DFT results

When CsRbAuCl [R3m] is calculated with GW (G₀W₀@PBE), the theoretical band gap is 4.68 eV.

We ran TM on a (001)-oriented slab of Ge3Te4 (approximately 12 Å thick, with Se on the outermost Te sites) and found that its theoretical band gap is 0.00 eV.

When the (11-20) surface of Al2AsSb [P3m1] (6.3 Å film) is calculated with vdW-DF3-opt1, the theoretical band gap is 0.70 eV.

When the (001) surface of SrNi4P2 [P42/mnm] (5.2 Å film) is calculated with HSE06 hybrid DFT, the theoretical band gap is 0.00 eV.

We ran HSE06 hybrid DFT on a (11-20)-oriented slab of AuAgCa2As2 (approximately 9 Å thick, with Li on the outermost Ag sites) and found that its theoretical band gap is 1.08 eV.

We ran HSE12 on D03 WTa3(110) surface (6.9 Å thick layer) and found that its theoretical band gap is 0.00 eV.

We ran SCAN on tetragonal SnMgK2Te4 [I-42m, #121] and found that its theoretical band gap is 1.22 eV.

When tetragonal Sc4SiSe3 [I4/mmm, #139] is calculated with BEEF-vdW, the theoretical band gap is 0.00 eV.